formula, case, method, remark, "local moment μ_Cu (within atomic spheres, t = 121.97 fs) [μB]", "local moment μ_Cu (within atomic spheres, t = 154.66 fs) [μB]"
"initially bare Cu(111), then modified (added F: 1.5 per nm²)", "recoil ejection of Cu from the surface, kick along the outward normal to the Cu atom, which has 9 Cu-Cu and 1 Cu-F bonds to the surface and lies 1.40 Å below the highest atom, 0.66 nm² cell at 0 K, one trajectory after a recoil of 5.706 eV", r²SCAN molecular dynamics, "may be off, as the trajectory didn't conserve energy well", 0.00, 0.26